First-principles data

Formula & Symmetry & System & Method & Remark & CBM effective mass [m₀] \\
\hline
brannerite-type ZnV2O6 & C2/m & - & HLE16 & doubtful & 2.14 \\
HfSn2S6 & C2/m & - & vdW-DF-cx & - & 0.75 \\
triclinic rubrene (C42H28) & - & - & HSE06+D3 & doubtful & 4.76 \\
Li3AsSSe3 & Cm & - & r2SCAN & - & 0.93 \\
Y2O2Te & I4/mmm & +2% biaxial strain in the (110) plane, other dimensions held & rSCAN & doubtful & 1.58 \\
Tl2MnFCl3 & Immm & - & r2SCAN+rVV10 & not the ground state & 0.43 \\
NaAg2AlCl6 & Fm-3m & - & r2SCAN & - & 0.41 \\
Cs4MgAs2 & R-3m & - & r2SCAN & - & 0.27 \\